Simulation summary

r²SCAN+rVV10 run on bare monoclinic ZrO2(-111), reaction ZnEt* → Zn* + Et* (further dissociation; following ZnEt2 → ZnEt* + Et*; the grafted Zn is bonded to one O of the surface), slab model with a 1.33 nm² lateral cell (remark: the saddle may be that of another motion) finished: Bader charge of the reacting Zr atom at the transition state = 2.55 e, Bader charge of the reacting O atom at the transition state = -1.28 e, Bader charge of the reacting Zn atom at the transition state = 1.24 e, Bader charge of the reacting C atom at the transition state = -0.39 e
rev-vdW-DF2 run on adatom of Cl on free-standing monolayer ZrNCl (β) (remark: such values missed their lab check) finished: transition level above valence band (0/-1) = 1.61 eV, transition level below conduction band (0/-1) = 0.30 eV, transition level relative to the vacuum level (0/-1) = -5.26 eV
harmonic transition-state theory on optB88-vdW//rev-vdW-DF2 run on SiBr(a) → Br(a) + Si(a) dissociation step on the Mo(111) facet (remark: the same calculation in rev-vdW-DF2 missed its lab check on barriers; no saddle, as the path falls straight to the products; a reactant or product has no intact minimum) finished: log10 of the backward rate constant in s⁻¹ (300 °C, per site at unit coverages) = -0.5
r²SCAN on r²SCAN+rVV10 geometries run on (0001) surface of β-Si3N4 with NH2 and NH coverages of 6.0 and 6.0 nm⁻², C atom (in C6H14O3V; bonded to 3 H and C; one of 4 alike) of the adsorbed product of the step N-H* + VO(OiPr)3 → N-VO(OiPr)2* + iPrOH, adsorbed at a surface density of 0.67 × 10¹⁴ per cm² (remark: the product may have lower forms) finished: Bader charge of C (ground state) = -0.04 e, Bader charge of C (with the core hole, counting its charge) = -1.11 e, adsorbate's gain of Bader electrons with the core hole (which overstates the charge transfer) = 0.13, range of the initial-state C 1s shifts over the like atoms (highest less lowest) = 0.14 eV
r²SCAN on PBEsol geometries run on Nb [Im-3m], Al on Nb's site at the 1/2⟨111⟩ edge dislocation, Burgers vector 1/2⟨111⟩, line along ⟨112⟩, glide plane (110), one defect per 8.0 Å of line (remark: this method missed its lab check in other metals) finished: binding energy to the dislocation (positive if they attract) = 0.29 eV
r²SCAN-D4//rev-vdW-DF2 run on solid chromium acetylacetonate (Cr(acac)3), crystalline molecular solid, P21/c symmetry, primitive-cell Z = 4 (remark: the same calculation in rev-vdW-DF2 missed its lab check on differences between like compounds; melting and decomposition are ignored; this method overstates metal-organics' vapor pressures, on average over tenfold) finished: log10 of the vapor pressure in Pa (100 °C) = 1.3, log10 of the vapor pressure in Pa (150 °C) = 3.4, log10 of the vapor pressure in Pa (200 °C) = 5.1
ωB97M-V//ωB97X-D3(BJ) run on gas-phase dissociative ionization e⁻ + PtF(acac) → Pt(acac)⁺ + F + 2 e⁻, acac: acetylacetonato (remark: not checked against measurements) finished: thermochemical threshold energy at 0 K = 11.47 eV
B3LYP-D4/C-PCM run on aqueous SiF3-OHf(OH)3, before any attack on the bond shown by the dash finished: Si-O distance (bond to the leaving group) = 1.564 Å
binary-encounter-Bethe (BEB) theory on G0W0 levels//ωB97X-D3(BJ) run on gaseous SiFBr2, name: dibromofluorosilyl radical (remark: not checked against measurements) finished: electron-impact ionization rate coefficient (Maxwellian electrons, kT = 2 eV) = 3.2e-16 m³/s, electron-impact ionization rate coefficient (Maxwellian electrons, kT = 3 eV) = 2.7e-15 m³/s, electron-impact ionization rate coefficient (Maxwellian electrons, kT = 5 eV) = 1.8e-14 m³/s, electron-impact ionization rate coefficient (Maxwellian electrons, kT = 10 eV) = 8.9e-14 m³/s
optB88-vdW on rev-vdW-DF2 geometries run on pristine (110) facet of Ta, ordered monolayer of the alkyne C6H10 (R-C≡CH → RCC* + ½ H2, R = butyl), 5.21 × 10¹⁴ molecules/cm², 2 per cell (remark: this kind of calculation missed its lab check; such changes were mostly too negative; noisy by about 0.05 eV) finished: change in work function on coating = -0.84 eV
r²SCAN molecular dynamics run on AlN(10-10), with one OH on each top Al and one H on each top N, recoil ejection of Al from the surface, kick along the outward normal to the Al atom, which has 4 Al-N bonds to the surface and lies 3.09 Å below the highest atom, 0.93 nm² cell at 0 K, one trajectory after a recoil of 24.74 eV finished: kinetic energy of the Al along the normal (at 33.95 fs) = 7.85 eV, kinetic energy of the Al along the normal (at 40.93 fs) = 6.65 eV, kinetic energy of the Al along the normal (at 48.95 fs) = 5.35 eV, kinetic energy of the Al along the normal (at 57.21 fs) = 3.94 eV, kinetic energy of the Al along the normal (at 68.11 fs) = 2.50 eV, kinetic energy of the Al along the normal (at 81.44 fs) = 1.62 eV
r²SCAN+rVV10 run on ferroelectric o-phase (Pca21) Hf0.5Zr0.5O2 (001) layer between two grounded Ta-terminated TaN (111) contacts, 8 cation planes thick, ordered alloy, rock-salt TaN strained to fit the film, abrupt single-domain model, polarization counted from cubic fluorite, with 1 O added for each outermost cation at its top interface, polarized away from the top interface, at the interface that the polarization points away from (remark: not checked against measurements) finished: areal density of contacts from the film's Zr to the electrode's Ta = 11.4 per nm², shortest length of contacts from the film's Zr to the electrode's Ta = 3.07 Å, mean length of contacts from the film's Zr to the electrode's Ta = 3.58 Å